CoSi (space group P213), Re on Si's site by r2SCAN (remark: not checked against measurements) → formation energy relative to that of Re's most stable site (extreme Co-rich limit, where a native defect costs no energy) 0.00 eV, formation energy relative to that of Re's most stable site (extreme Si-rich limit, where a native defect costs no energy) 3.25 eV, formation energy relative to that of Re's most stable site (chemical potentials midway between their two extremes) 1.57 eV
CuAl$_2$ (copper dialuminide) (space group I4/mcm), rhenium substitutional on aluminum (Re$_{\mathrm{Al}}$) by r2SCAN (remark: not checked against measurements) → formation energy relative to that of Re's most stable site (extreme Cu-rich limit, where a native defect costs no energy) 0.00 eV, formation energy relative to that of Re's most stable site (extreme Al-rich limit, where a native defect costs no energy) 1.22 eV, formation energy relative to that of Re's most stable site (chemical potentials midway between their two extremes) 0.55 eV